Calculated properties

PBEsol gives Ti4Co7Ni (P2/m) (under 10 GPa pressure) (remark: without LO-TO splitting) a highest Γ-point phonon frequency of 432 1/cm.
optB88-vdW predicts that ScHfPtZn (P4mm) has a formation energy from the elements of -0.8 eV atom⁻¹.